DFT results

r2SCAN meta-GGA run on amorphous InGaZnO4, Ga atom (neighbours O at 1.87, 1.87 and 1.90 Å; H at 1.77 Å; nearest metal Zn at 2.90 Å; 1.74 Å from the defect) at an O vacancy holding one H (charge 0; as H on metal; the missing O was bonded to 3 In and 1 Ga; nearest metals Ga at 1.7 Å, In at 2.0 Å, In at 2.3 Å, In at 2.5 Å and Ga at 3.4 Å) (remark: a learned potential made the glass; this form is never the stable one in HSE06) finished: s-orbital spin population in the atom's PAW sphere = 0.033 electrons, l = 1 projected spin population in the atom's PAW augmentation sphere = 0.058 electrons, d-orbital spin population in the atom's PAW sphere = 0.011 electrons
B2GP-PLYP-D3(BJ)//ωB97X-D3(BJ) run on dissociative electron capture by TaCl2(OH) in the gas phase giving TaCl2 + OH⁻ (remark: not checked against measurements; a ground state's spin is unsure) finished: 0 K thermochemical threshold energy = 3.74 eV
PBEsol on HSE06 geometries run on zinc-blende SiGe (F-43m), vacancy of Si, an ordered alloy, charge -3, spin 1/2, about C2v symmetry, nucleus: Si with 4 Ge at 2.40 to 2.42 Å, 6.32 Å from the atom with the most spin, mean of 2 alike finished: spin density integrated over the atom's Voronoi cell = 0.013 electrons
DD-PBE0 run on interstitial H in a non-crystalline In-Ga-Zn mixed oxide (In:Ga:Zn = 5:1:3 by moles of metal), 168-atom model no. 5, EF = E_CBM, chemical potential from ½H2 (remark: a learned potential made the glass; the activation energy is too high, to judge by measurements) finished: formation plus migration energy for long-range diffusion, from the lowest-energy site, charge state +1 = 0.34 eV
r2SCAN+rVV10 run on COS on unpassivated, bare W(110), molecularly adsorbed at 0.88 per nm² (remark: at best metastable, as a reacted form is lower in r2SCAN+rVV10) finished: E_def(surface) = 0.32 eV, energy cost of distorting the adsorbate from its free geometry to its adsorbed geometry = 4.94 eV, interaction energy of the deformed adsorbate and surface = -8.41 eV, adsorption energy contribution from nonlocal vdW correlation = -0.39 eV, change in zero-point vibrational energy on adsorption = -0.01 eV, harmonic wavenumber of the highest-frequency adsorbate mode = 996 cm-1
RPBE//r2SCAN+rVV10 run on amorphous Al2O3 with 7.2 OH per nm², etch step *Al + *OH + HF(g) + NH3(g) → *Al-F + H2O(g) + NH3(g) (HF turning OH into H2O, with NH3 as the proton's relay), 1.11 nm² cell (remark: not checked against measurements; one patch of a glass that a learned potential made; the surface is metastable, as it has a lower form) finished: co-adsorption energy of both molecules before reaction (negative if bound) = -0.83 eV, energy of reaction between the separated reactants and the separated products = -0.68 eV, energy change from the separated reactants to the products as adsorbed, desorption not included = -0.92 eV, desorption energy (E_des) of both product molecules = 0.24 eV
transition-state theory on optB88-vdW//r2SCAN+rVV10 run on amorphous TiO2 with 4.1 OH per nm², carrying the product of O-H* + MoO2Cl2 → O-MoO2Cl* + HCl, reaction MoO2Cl* + H2 → MoHOCl(OH)*, 1.46 nm² cell, gas at 10 Pa (remark: not checked against measurements; one patch of a glass that a learned potential made; the precursor's own reaction is doubtful; with estimated vibrations) finished: base-10 logarithm of the unimolecular rate constant from the adsorbed state in s⁻¹ at 250 °C = -6.4
r2SCAN meta-GGA run on MoP (P-6m2), suspended (0001)-oriented film, 1.11 nm in thickness,, conduction along [1-100] at 300 K, ordered array of 5.5 hydrogen adatoms per nm² on the upper face of 7 atomic layers ending in molybdenum on both sides (remark: not checked against measurements) finished: G_ball/W (ΔEF = -0.2 eV) = 9.48 G₀/nm, G_ball/W (ΔEF = -0.1 eV) = 8.70 G₀/nm, G_ball/W (ΔEF = +0.1 eV) = 8.38 G₀/nm, G_ball/W (ΔEF = +0.2 eV) = 8.14 G₀/nm
r2SCAN-D4//ωB97X-D3(BJ) run on gaseous NbH3, name: niobium trihydride (remark: the singlet is spin-contaminated, so the true gap is probably about twice this; a structure keeps a stray imaginary mode) finished: relative electronic energy of the singlet (triplet = 0) = 0.28 eV
r2SCAN meta-GGA run on t-phase ZrO2 (space group P42/nmc) with 6.25 cation% Ti, epitaxially strained to the (111) plane of the polar phase at +2% biaxial strain, in its own lowest-energy orientation, single Zr30Ti2O64 SQS (remark: not checked against measurements) finished: shortest pseudocubic lattice parameter = 5.093 Å, median of the three pseudocubic lattice parameters = 5.115 Å, long-axis lattice parameter of the pseudocubic cell = 5.276 Å
r2SCAN on HSE06 geometries run on beta-Si3N4, Cr substitutional on Si (Cr_Si), charge 0, spin 1, about Cs symmetry, nucleus: Cr with 4 N at 1.79 to 1.84 Å, part of the defect and with the most spin finished: spin density integrated over the atom's Voronoi cell = 1.856 electrons
PBEsol ΔSCF on HSE06 geometries run on amorphous Al2O3 capped with amorphous ZrO2, O atom (bonded to 3 Al at 1.77 to 2.04 Å and 1 Zr at 2.76 Å; 2.4 Å from the defect's centre; 1.6 Å into the amorphous Al2O3 from the interface) at an O vacancy (charge +2; 0.3 Å into the amorphous Al2O3 from the interface) in a stack (remark: atoms' shifts narrowly missed their lab check; one small model of the interface; includes a wider rearrangement of the stack; atoms move off their sites; the defect has rebonded away from its first site; includes this model's interface dipole; not converged with the cell's size) finished: O 1s core-level shift with respect to the mean binding energy in the interior of a-ZrO2 without the defect = 1.24 eV, initial-state O 1s CLS vs. the mean line of the defect-free a-ZrO2 interior = 0.35 eV
r2SCAN meta-GGA run on an extra K atom in amorphous LaAlO3, charge +1, mean over cells (remark: not checked against measurements; a learned potential made the glass) finished: ΔE‡ for 10 Å migration from the lowest-energy site = 2.88 eV
HSE06 ΔSCF on r2SCAN+rVV10 geometries run on gaseous (tert-butylimido)tris(ethylmethylamido)tantalum (Ta(NtBu)(NEtMe)3), C atom (bonded to 2 H, N and C; one of 3 alike), one molecule in free space (remark: its lab check passed, but lacked some of these elements) finished: C 1s binding energy (referenced to the vacuum level, calibrated to one measured line) = 290.85 eV, C 1s binding energy shift relative to C bonded to 4 H in gas-phase CH4 = 0.01 eV
ωB97X-D3(BJ) run on product complex of the gas-phase protolysis Ir(acac)(cod) + HCl → Ir(cod)Cl + Hacac, singlet; Hacac: acetylacetone (enol), acac: acetylacetonate, cod: 1,5-cyclooctadiene finished: Ir-O internuclear distance for the bond broken in going from reactants to products = 2.14 Å, Ir-O MBO (bond broken on reaction) = 0.25, H-Cl internuclear distance for the bond broken in going from reactants to products = 4.16 Å, H-Cl MBO (bond broken on reaction) = 0.00, r(Ir–Cl) for the bond made in the reaction = 2.34 Å, MBO(Ir–Cl) for the bond formed during the reaction = 0.74
ωB97M-V//ωB97X-D3(BJ) run on Cl⁻ formation from gaseous SbFCl by electron-induced ion-pair dissociation, leaving SbF⁺ (remark: not checked against measurements) finished: 0 K thermochemical threshold energy = 8.33 eV
r2SCAN-D4//PBE0-D3(BJ) run on gas-phase reaction As(OEt)3 → As(OH)(OEt)2 + C2H4 (remark: not checked against measurements) finished: reaction enthalpy ΔHr at T = 298 K = 60.0 kJ/mol
CCSD(T)//PBE0-D3(BJ) run on gas-phase reaction GaCl2(NEt2) → GaHCl2 + EtN=CHMe (remark: not checked against measurements) finished: single-step enthalpy barrier at 298 K = 161.3 kJ/mol
r2SCAN ΔSCF on r2SCAN+rVV10 geometries run on bare monoclinic ZrO2(-111), surface Zr atom (bonded to 6 O, and to F of the adsorbate; 1.6 Å below the adsorbate-free surface's top heavy atom; one of 3 alike) beside reacted NF3 (split into NO (with O from the slab, with no bond to the surface) and 3 × F (on Zr)), coverage 0.75 per nm² (remark: its lab check passed, but had no case like this; its calibration, in a metal, may not carry over; other products may be lower; less sure for a transition metal in a compound) finished: Zr 3d5/2 XPS peak position on a binding-energy scale zeroed at the adsorbate-free surface's vacuum level and calibrated with one measured line = 186.95 eV
r2SCAN-D4//ωB97X-D3(BJ) run on gas-phase ion-pair formation e⁻ + Se(NMe2)2 → Se(NMe2)⁺ + NMe2⁻ + e⁻ (remark: not checked against measurements) finished: 0 K thermochemical threshold energy = 8.91 eV
PBE0-D3(BJ) run on gaseous GeBr finished: distance from the central Ge to the ligand Br atom = 2.321 Å, IAO partial charge of the central Ge atom = 0.22 e, net Bader charge on the Ge center = 0.50 e
r2SCAN+rVV10//rev-vdW-DF2 run on the reaction cyclo[CH2CH2CH2CH2CH]* → cyclo[CH2CH2CH2CHCH]* + H* on Rh(211) (remark: not checked against measurements; the slab's lower magnetic state isn't used) finished: reaction energy for separately adsorbed reactants and products = -0.58 eV
ωB97X-D3(BJ) run on gaseous SnCl2Br⁻, singlet, anion of: bromodichlorotin finished: zero point energy (ZPE) = 0.068 eV
DFT (PBEsol) run on vacancy-compensated Ba-doped ZrO2 (monoclinic, P21/c) with 3.12% Ba on cation sites and 1.56% vacancies on O sites, epitaxially strained to the (111) plane of the polar phase at +3% biaxial strain, in its own lowest-energy orientation, single Zr31BaO63 SQS (remark: not checked against measurements) finished: average clamped static dielectric constant = 22.5, static permittivity normal to the film at fixed strain, with its long axis at about 55° to the film's normal, its twofold axis at about 55° to the film's normal and the normal within its obtuse angle = 23.0, ⟨ε∞⟩ = 5.41, lowest principal static dielectric constant at constant strain = 18.4, intermediate principal value of the clamped static dielectric tensor = 23.7, ε_max^S (static, largest principal value) = 25.4